Simulation summary

crystal	space group	system	theory	frequency of the lowest Γ-point optical mode (negative values denote imaginary frequencies) [cm⁻¹]
ordered In<sub>0.5</sub>Al<sub>2.5</sub>N<sub>2</sub>Sb	R3	-	PET-OMat-S (machine-learned potential)	60.85
Sr2CdO3	Immm	-	MACE-MPA-0 (machine-learned potential)	-67.36
ordered Ga<sub>0.5</sub>In<sub>0.5</sub>S<sub>0.5</sub>Se<sub>0.5</sub>	R3m	-	DFT-PBEsol	48.94
NbNi<sub>2</sub>Cu	P4/mmm	at the lattice parameters of NbIr<sub>2</sub>Cu	PET-OMat-S (machine-learned potential)	72.13
Sc2ZrGa	P4/mmm	-	HSEsol	122.5
CdHg<sub>6</sub>Te<sub>7</sub>	R3m	-	BEEF-vdW	11.85
Co<sub>3</sub>PdMn<sub>4</sub>	Im-3m	at the lattice parameters of Co<sub>3</sub>NiMn<sub>4</sub>	hybrid DFT (HSE06)	-90.88
Pd<sub>9</sub>AlIn<sub>2</sub>	Immm	+2.4% (001) biaxial strain, out-of-plane dimension fixed	DFT (r2SCAN)	54.97